Simulation summary

Formula	Case	Method	Remark	Formation energy relative to 0.375 perovskite CaTiO3 + 0.625 perovskite CaSnO3 [meV per formula unit]
Sn-alloyed CaTiO3 perovskite with 5 Sn on the Ti sublattice per 8 formula units	single quasirandom atomic arrangement, relaxed to σ_ij = 0	PBEsol	not checked against measurements	37.7